{"compound": "KCaAs", "space_group": "P4/nmm", "method": "SevenNet-l3i5 (machine-learned potential)", "volume [Å³ per atom]": 33.8}